Calculated properties

## zinc-blende SiGe in F-43m, C on Si's site next to a vacancy of Si, an ordered alloy, net spin 1 μB at charge -1 and 0 μB at charge -2
HSE06 results
remark: the spin is unsure; the same atoms are lower as another defect; a lower electronic state was found; such values missed their lab check
E(q = -1, Req of q = -2) − E(q = -1, Req of q = -1): 0.12 eV
Huang-Rhys parameter for charge state -1, from the relaxed geometry of charge state -2: 9.6
effective vibrational quantum ħΩ at charge -1 along the generalized coordinate Q between charge states -1 and -2: 13 meV
E(q = -2, Req of q = -1) − E(q = -2, Req of q = -2): 0.14 eV
Huang-Rhys parameter for charge state -2, from the relaxed geometry of charge state -1: 10
effective vibrational quantum ħΩ at charge -2 along the generalized coordinate Q between charge states -1 and -2: 14 meV

## wurtzite ZnO with Ca on 4.17% of the cation sites, stress-free, one quasi-random Zn46Ca2O48 cell, lowest unconstrained path found for polarization reversal in 48 formula units
r2SCAN+rVV10 results
average volume per cation in the transition-state structure: 24.25 Å^3
c/a at the transition state: 1.597
calculated band gap (at the transition state): 1.34 eV

## decomposition of chemisorbed or physisorbed Al(CH3)2Cl2 to surface-bound Al(CH3)2Cl and Cl on Al/Rh-terminated RhAl(110)
rev-vdW-DF2 results
remark: this method puts whole depositions too far uphill
ΔEr (each adsorbed species calculated separately): -0.44 eV

## pristine bixbyite-type In2O3(111), surface In atom (bonded to 5 O, and to Cl of the adsorbate; 0.9 Å below the adsorbate-free surface's top heavy atom; one of 2 alike) beside reacted MoO2Cl2 (split into ClMoO2 (on In and O) and Cl (on In)), surface coverage 0.56 nm⁻²
r2SCAN ΔSCF on r2SCAN+rVV10 geometries results
remark: its lab check passed, but had no case like this; other products may be lower
EB(In 3d5/2) − EB(substrate In 3d5/2): 0.01 eV
In 3d5/2 BE shift from the substrate line (initial-state part only): -0.09 eV
In 3d5/2 XPS shift due to final-state effects, measured from the substrate's own peak: 0.10 eV

## a-InGaZnO4 functionalized with OH at 6.9 groups/nm², surface Zn atom (bonded to 4 O; 2.6 Å below the adsorbate-free surface's top heavy atom) beside the adsorbed product of the step O-H* + O-HfCl3* → (O)2HfCl2* + HCl (earlier: HfCl4 binds at O-H and loses Cl as HCl), surface coverage 0.86 nm⁻²
r2SCAN ΔSCF on r2SCAN+rVV10 geometries results
remark: its lab check passed, but had no case like this; one small patch, and a learned potential made the glass; the surface is metastable, as it has a lower form; the product may have lower forms
EB(Zn 2p3/2) − EB(substrate Zn 2p3/2): 0.19 eV
Zn 2p3/2 BE shift from the substrate line (initial-state part only): 0.06 eV
Zn 2p3/2 XPS shift due to final-state effects, measured from the substrate's own peak: 0.13 eV

## Te at the fcc Cu Σ5 (310)[001] symmetric tilt GB, substituted for Cu where the boundary is most open, one solute atom per 0.81 nm² of grain boundary
r2SCAN results
remark: this method missed its lab check
E_seg relative to a substitutional site in bulk Cu (negative if bound): -1.16 eV

## gas-phase reaction RhHBr2 → RhBr + HBr
CCSD(T)//PBE0-D3(BJ) results
remark: not checked against measurements; a ground state's spin is unsure; spin-orbit coupling is treated only roughly
ΔH(298 K) of reaction: 137.7 kJ/mol

## layer-ordered wurtzite GaN with Sc on 16.7% of cation sites, all in every second (0001) cation layer, zero stress, Ga40Sc8N48 supercell, lowest-energy unconstrained polarization switching path found for 48 formula units
PBEsol results
remark: not checked against measurements
ΔEsw (switching barrier): 95.7 meV per formula unit

## AlH3Cl* + TaCl4* → TaHCl4* + AlH2Cl* on Al3Ta(110) (Al termination)
RPBE//rev-vdW-DF2 results
remark: the program warned about an electronic state; a lower path, on which other bonds change too, may exist
ETS − EIS, with the reactants adsorbed separately as the initial state: 1.05 eV

## hydrogenated amorphous silicon carbide (SiC:H) with 42% H (modelled as Si40C44H60), reaction Si-Si + HF → Si-F + H-Si of one molecule with one Si-Si bond, at one 2.4 Å bond picked for a low transition state, with the attacked Si bonded to 3 C and 1 Si, and the leaving Si to 3 C and 1 Si at angles of 96°, 101° and 118° to the bond, with the molecule beside it, before it reacts
r2SCAN+rVV10 results
remark: the glass is a bond-switching model
attacked silicon to leaving silicon distance: 2.40 Å
r(Si_attacked–F_molecule): 4.24 Å
distance between the attacking molecule's fluorine and the transferring hydrogen: 0.95 Å
distance d(Si–H) between the leaving and transferred atoms: 5.45 Å

## gas-phase dissociative ionization e⁻ + SbCl2(OEt) → SbCl(OEt) + Cl⁺ + 2 e⁻
ωB97M-V//ωB97X-D3(BJ) results
remark: not checked against measurements
0 K thermochemical threshold energy: 16.53 eV

## reaction Cu(hfac)(vtms)(g) + 3 AlH3(N(CH3)3)(g) → CuAl2(s) + AlH2(hfac)(g) + vtms(g) + 3 N(CH3)3(g) + 7/2 H2(g), hfac: hexafluoroacetylacetonate, vtms: vinyltrimethylsilane, SiC5H12
RPBE//rev-vdW-DF2 results
remark: this method missed its lab check, putting depositions too far uphill
electronic energy change of the reaction, ΔE: -2.03 eV
reaction free energy at 200 °C with each gas at 1 bar: -5.04 eV
reaction free energy at 300 °C with each gas at 1 bar: -5.62 eV
reaction free energy at 400 °C with each gas at 1 bar: -6.20 eV

## freestanding (101)-oriented tetragonal ZrO2 (P42/nmc) thin film with a thickness of 6 cation layers, indexed on a 3.6 × 3.6 × 5.2 Å cell, bare, doped with 1 La for Zr and 1 interstitial H per 45 Å² cell, dopants in the outermost cation layer
one-shot HSE06 on r2SCAN+rVV10 orbitals and geometries results
remark: the same calculation in r2SCAN+rVV10 missed its lab check
segregation energy, E(La at site) − E(La at slab centre): -2.511 eV per La

## adsorbed CH3CH2CH2 on Si-terminated TaSi2(10-12)
optB88-vdW//rev-vdW-DF2 results
remark: the same calculation in rev-vdW-DF2 missed its lab check
formation energy (reference species: CH4(g), H2(g)): 1.17 eV

## bare m-HfO2(-111) surface, surface O atom (bonded to 2 Hf, and to Si of the adsorbate; 0.1 Å above the adsorbate-free surface's top heavy atom) beside reacted SiCl4 (split into Cl3Si (on Hf and O) and Cl (on Hf)), surface coverage 0.76 nm⁻²
r2SCAN on r2SCAN+rVV10 geometries results
remark: other products may be lower
ground-state QTAIM charge of O: -1.51 e
QTAIM charge of O in the presence of the core hole, including the hole's charge: -0.88 e

## gallium nitride, Ga-site Zr
HSE06 results
remark: a further charge may be stable; this method missed its lab check
highest stable defect charge state: 1 e
lowest charge state that is stable: 0.00 e

## SO2 adsorbed on Ru(0001), with a full layer of H in fcc hollows, coverage 0.99 per nm², intact
r2SCAN+rVV10 results
remark: a bond of the surface opens
shortest bond from adsorbate S to surface Ru: 2.29 Å
shortest bond from adsorbate O to surface Ru: 2.24 Å
largest adsorption-induced change in S-O bond length: 0.071 Å

## gaseous TaO(NH2)3⁺, doublet, cation of: triamidooxotantalum
ωB97X-D3(BJ) results
lowest Hirshfeld spin population (Nα − Nβ) of one amido ligand: 0.08
highest sum of Hirshfeld atomic spin populations over one amido ligand: 0.87

## a-InGaZnO (In:Ga:Zn = 2:1:1), H atom (of a hydroxyl; nearest O at 0.968 and 2.11 Å; its O has Zn at 1.96 Å (which has 4 O), In at 2.22 Å (6 O)) at interstitial H (charge -1; as a hydroxyl; nearest metals Zn at 2.4 Å, Ga at 2.9 Å, In at 2.9 Å, In at 2.9 Å and In at 3.0 Å)
LAK on r2SCAN geometries results
remark: such values missed their lab check, which had only other elements; a learned potential made the glass; it may ionize in a larger cell; metals trap two of the electrons, and in HSE06 such forms are almost never as stable as charge +1
C_Q(²H): 0.292 MHz
ηQ: 0.04

## ion-pair production in the gas phase (e + FNO → NF⁺ + O⁻ + e)
PBE0-D3(BJ)//ωB97X-D3(BJ) results
remark: not checked against measurements
0 K thermochemical threshold energy: 16.62 eV

## hydroxylated rutile SnO2(110), with 4.7 terminal OH and 4.7 bridging OH per nm², after adsorbing 6.2 HF per nm², surface unit cell of 1.29 nm²
r2SCAN+rVV10 results
remark: sensitive to the slab's thickness
average Bader charge before modification on lifted surface O bonded to 2 added H: -1.24 e
mean q_Bader(O) after modification, lifted surface O bonded to 2 added H atoms: -1.23 e

## 4H-SiC(000-1) surface covered with H atoms, reaction SiH2Cl2(g) + H* → SiH2Cl* + HCl(g) (exchange with a surface group; the two bonds swap partners) at a surface C atom, 0.98 nm² surface cell
r2SCAN+rVV10 results
remark: its k-points omit Γ, so the gap may be too wide
vacuum-aligned lowest empty level of the slab after reaction and purge of any gaseous product: -1.60 eV

## SiHFI⁻ formation by electron attachment to gas-phase SiH2FI with loss of a neutral hydrogen atom
CCSD(T)//ωB97X-D3(BJ) results
remark: not checked against measurements
0 K thermochemical threshold energy: 1.52 eV

## beta-silicon nitride, Si-site Sb, in the q = +1 charge state
r2SCAN results
remark: such values missed their lab check; the frozen core may make Si's shifts 10 to 20% too large
Si 2p binding-energy shift from the defect-free crystal in the initial-state approximation (average of 3 atoms 3.0 Å from the defect center): 0.57 eV
initial-state Si 2p core-level binding-energy shift relative to the perfect crystal (single atom 3.1 Å from the defect center, lower value of the 2 inequivalent sites at that distance): 0.49 eV
initial-state Si 2p core-level binding energy shift relative to the pristine crystal, averaged over 2 atoms at 3.1 Å from the defect center (higher value of 2 inequivalent site types at that distance): 0.58 eV
Si 2p binding-energy shift from the defect-free crystal in the initial-state approximation (average of 2 atoms 3.2 Å from the defect center): 0.53 eV

## aluminum nitride, Fe interstitial
G0W0 from r2SCAN + r2SCAN relaxation energies results
remark: a lower state may be missing; less sure for a partly filled d or f shell; an unsure finite-size correction; the host's gap may be too narrow; not converged with the cell's size; not checked against measurements
charge-state transition level (+3/+2) referenced to the VBM: 0.61 eV

## parallel bilayer of boron phosphide on MoS2 in AbA Ca stacking, stacking sequence read from the bottom up, capital letters denote anions, lattice-matched by strain
HSE06-D3(BJ) on r2SCAN+rVV10 geometries results
remark: not checked against measurements; sensitive to the layer spacing, which this method didn't relax
energy relative to AbA Bc stacking: 49.86 meV per unit cell

## CuAl in C2/m, 0.2 at.% excess Al, cell with β = 125°
RPBE + dilute-defect thermodynamics results
remark: the same calculation in r2SCAN missed its lab check on diffusion in compounds; a lower path may exist
Arrhenius activation energy of Db for the Al antisite-vacancy pair at 300 °C, including defect formation and migration: 1.11 eV
Arrhenius activation energy of Db for the Cu antisite-vacancy pair at 300 °C, including defect formation and migration: 2.90 eV

## PCl3 on an initially clean TiO2(101) surface, anatase polymorph, coverage 0.86 × 10¹⁴ cm⁻², molecular state
r2SCAN+rVV10 results
remark: not checked against measurements; at best metastable, as a reacted form is lower in r2SCAN+rVV10
adsorption energy (negative if bound): -0.73 eV

## otherwise clean Si(001)-2×1 with one P atom at the nearest like top-layer site not bonded to the site, reaction PH2* → PH* + H* (decomposition of an adsorbed fragment; the group's H moves to a surface Si atom that is two bonds from its site, and its P atom bonds to a surface Si atom that is bonded to its site) at the two atoms of one dimer (Si-PH2 and Si-H), surface cell area 2.36 nm²
rev-vdW-DF2//r2SCAN+rVV10 results
remark: not checked against measurements; a bare dimer is flat rather than buckled in some state
ΔEr (product at best site found): -0.53 eV

## Al2O3 in the amorphous state, reaction Al-O + HBr → Al-Br + H-O of one molecule with one Al-O bond, at one 1.91 Å bond picked as typical, with the attacked Al bonded to 5 O, and the leaving O to 4 Al at angles of 91°, 92° and 156° to the bond, before the molecule comes
r2SCAN+rVV10 results
remark: a learned potential made the glass
QTAIM charge of the attacked Al center: 2.50 e
Bader effective charge of the departing O atom: -1.68 e

## gas-phase dissociative electron attachment e⁻ + Mo(O)Me → MoO⁻ + CH3
PBE0-D3(BJ)//ωB97X-D3(BJ) results
remark: not checked against measurements; a ground state's spin is unsure
0 K thermochemical threshold energy: 1.88 eV

## gas-phase reaction WF6 + HOSiH2OSiH2OH → W(OSiH2OSiH2OH)F5 + HF, second reactant: a molecular model of a pair of neighbouring silanols; surface modeled: silica
r2SCAN-D4//ωB97X-D3(BJ) results
remark: not checked against measurements
molar reaction enthalpy ΔrH at T = 298 K: -14.8 kJ/mol